First-principles data

With harmonic transition-state theory on optB88-vdW//rev-vdW-DF2, we obtain for the reaction Ru(cymene)(tmm)* → Ru(cymene)* + tmm* on Ru(0001) precovered with 7.5 CO per nm² (1.59 nm² cell, cymene: p-cymene, tmm: trimethylenemethane) (remark: the same calculation in rev-vdW-DF2 missed its lab check on clean surfaces' barriers; the path may rise further; any barrier to entering the layer is left out; only an estimate, as no saddle converged; may be too fast, as any rise to the separated fragments isn't counted) a log10(reaction probability per collision from the gas) at 300 °C, site blocking by the layer ignored of -0.7.
With harmonic transition-state theory on optB88-vdW//rev-vdW-DF2, we obtain for HCHO* → HCO* + H* on Rh(111) at a MeCp precoverage of 1.9 nm⁻² (1.57 nm² cell) (remark: the same calculation in rev-vdW-DF2 missed its lab check on clean surfaces' barriers; any barrier to entering the layer is left out) a log10(reaction probability per collision from the gas) at 300 °C, site blocking by the layer ignored of 0.0.
Calculations on the reaction HCOOH* → HCO* + OH* on Ir(211) precovered with 1.6 hfac per nm² (1.82 nm² cell, hfac: hexafluoroacetylacetonate) with harmonic transition-state theory on rev-vdW-DF2 (remark: this method missed its lab check on clean surfaces' barriers; the barrier may be too high, as the path starts above the reactants' lowest state; any barrier to entering the layer is left out) yield a log10(reaction probability per collision from the gas) at 300 °C, site blocking by the layer ignored of -0.7.
Calculations on the bond-breaking step (CH3)2NNH2* → CH3N(CH2)NH2* + hydrogen adatom on molybdenum (110) with a preadsorbed N(CH3)2 density of 4.5 nm⁻² (1.12 nm² cell) with harmonic transition-state theory on RPBE//rev-vdW-DF2 (remark: the barrier may be too high, as the path starts above the reactants' lowest state; the layer rearranges into a higher form than its reference, and a lower one may exist; may be too fast, as any rise to the separated fragments isn't counted) yield a log10(reaction probability per collision from the gas) at 300 °C, site blocking by the layer ignored of -24.7.